Calculated properties

formula & symmetry & system & lab value & method & remark & result \\
\hline
MgNa2SnSe4 & C2/m & - & - & DFT-PBE & - & volume 24.2 Å³/atom \\
rock-salt TiN & Fm-3m & +2.25% biaxial strain in the (001) plane & - & MEAM (force field) & - & lowest optical phonon at the zone centre (negative if imaginary) 394.9 cm⁻¹ \\
VIrSi$_2$ & #26 & -3% biaxial strain in the (001) plane & - & DFT-r2SCAN & - & longest distance from Si to its first shell of neighbours 2.662 Å; strain normal to the (001) plane 4.055 % \\
NiTiCl$_6$ & #146 & +1.5% biaxial strain in the (0001) plane & - & revPBE & - & largest spin moment on one atom 1.431 μB \\
HfZrTi2Ge4Si4 & C2 & -1.2% uniaxial strain along [100] & - & DFT-PBEsol & - & lattice constant a 8.734 Å; lattice constant b 8.565 Å; lattice constant c 5.020 Å; density 6.795 g/cm³; mean distance to the nearest neighbour 2.606 Å; shortest distance from Hf to its first shell of neighbours 2.621 Å \\
TiMoN2 & Cc & +0.75% biaxial strain in the (100) plane & - & DFT-r2SCAN & - & volume 10.0 Å³/atom \\
ordered MgZr$_{0.5}$Ti$_{0.5}$O$_3$ & #123 & - & - & AM05 & doubtful & mean electronic relative permittivity 5.716 \\
TaVS$_2$Se$_2$ & #156 & - & - & vdW-DF2 & - & magnetic moment 0.16 μB/atom \\
Zr$_2$AgIn & #99 & - & - & DFT (LDA) & - & lowest optical phonon at the zone centre (negative if imaginary) 105.5 cm⁻¹ \\
Sb2Te3 & Pnma & - & Sb2Te3 (trigonal, R-3m): density = 6.47 g/cm³ & PBE+D3(BJ) & - & lattice constant a 12.49 Å; lattice constant b 4.217 Å; lattice constant c 12.02 Å; density 6.572 g/cm³; mean distance to the nearest neighbour 2.911 Å; shortest distance from Te to its first shell of neighbours 2.855 Å \\
YSc$_2$InN$_4$ & #47 & - & - & MACE-MPA-0 (machine-learned potential) & without LO-TO splitting & highest zone-center phonon 588 cm-1 \\
MgFe6GaGe5 & P-6m2 & - & - & DFT-PBE & - & volume 13.6 Å³/atom \\
MoV$_4$N$_5$ & #166 & at 8 GPa & - & DFT-r2SCAN & - & density of states within about 0.2 eV of the Fermi level 0.788 states/eV per atom \\
BVSi$_2$ & #160 & - & - & DFT-PBEsol & - & density of states within about 0.2 eV of the Fermi level 0.448 states/eV per atom; mean Fermi velocity 4.665 10⁵ m/s \\
InAl$_5$As$_2$Sb$_4$ & #156 & on the lattice of InGa5As2Sb4 & - & DFT-HSE06 & - & theoretical band gap 1.07 eV \\
SnSb$_2$Te$_4$ & - & free-standing 2D crystal, +1.5% biaxial strain in its plane & - & GLLB-SC & - & hole mass (harmonic mean over directions) 0.495 m_e \\
Ti$_3$Cu$_2$Al$_2$ & #107 & - & - & MACE-MPA-0 (machine-learned potential) & - & shear modulus (Hill average) 60.49 GPa; Young's modulus (Hill average) 157.1 GPa; elastic constant C11 181.7 GPa; elastic constant C12 87.69 GPa; elastic constant C13 110.2 GPa; elastic constant C33 192.8 GPa \\
cubic perovskite LaAlO$_3$ & - & +3% biaxial strain in the (111) plane & unstrained LaAlO3 (cubic, Pm-3m): a = 3.792 Å (cubic cell); unstrained LaAlO3 (perovskite, R-3c): density = 6.532 g/cm³ (from unit-cell volume) & DFT-PBE & - & lattice constant a 3.880 Å; density 6.089 g/cm³; mean distance to the nearest neighbour 2.093 Å; shortest distance from O to its first shell of neighbours 1.940 Å; longest distance from O to its first shell of neighbours 1.940 Å; strain normal to the (111) plane -1.331 % \\
CuTlO2 & P4/mmm & at 12 GPa, started as P4/mmm & - & SevenNet-0 (machine-learned potential) & - & volume 11.7 Å³/atom \\
L12 TiPd$_3$ & - & on the lattice of TiZn3 & - & DFT-PBE & - & theoretical band gap 0.00 eV \\
TiWO$_5$ & #107 & - & - & DFT-r2SCAN & doubtful & hole mass (harmonic mean over directions) 1.442 m_e \\
ordered Bi$_2$S$_{1.5}$Te$_{1.5}$ & - & free-standing 2D crystal & - & PET-OMat-S+D3(BJ) (machine-learned potential) & - & lowest optical phonon at the zone centre (negative if imaginary) 32.60 cm⁻¹ \\
InGa3Se4 & P3m1 & +2.4% uniaxial strain along [11-20], other dimensions held & - & HSE06+D3(BJ) & - & theoretical band gap 1.15 eV \\
LaAlY2O6 & P3m1 & on the lattice of LaScY2O6 & - & DFT-PBE & - & electron effective mass 0.56 m_e \\